First-principles data

Compound	Symmetry	Case	Functional	Remark	Result
BiAlCa2O6	P2_1/c, monoclinic	(010) slab, 11.1-Å-thick slab	r²SCAN	-	surface formation energy 1.4 J/m²
tetragonal zircon bismuth orthovanadate	I4_1/amd, tetragonal	Si-for-Bi substitution (Si_Bi), 1-in-6 replacement	HSE06	doubtful	calculated largest Eg near the Fermi energy 2.551 eV
SnAl5Sr2Ba3	P-6m2, hexagonal	-	SG4	doubtful	mean density of states in a window of roughly ±0.4 eV centred on EF 0.481 states/eV per atom
Ba2NF	R-3m, rhombohedral	-	PBEsol	-	calculated smallest direct gap 0.891 eV
AlCu3Te4	I-42m, tetragonal	neutral missing Cu atom (V_Cu) (site 1 of 2), 32-atom simulation cell, with respect to the elemental phases	HSE06	doubtful: it includes the strain energy of another functional's geometry	energy of formation 1.4 eV
beta-Si3N4	P63/m	Ir substituting for Si, 1 in 18	LDA	-	total spin moment ms of the cell 1 Bohr magnetons; largest on-site spin moment 0.301 Bohr magnetons
SnMnTl2Te4	I-42m, tetragonal	(100) slab, 12.6-Å-thick slab	r²SCAN	not the ground state	net magnetization 0.6 μB per atom
Y3CoTe	P21/m	-	HSE06	-	calculated E_gap 0.0 eV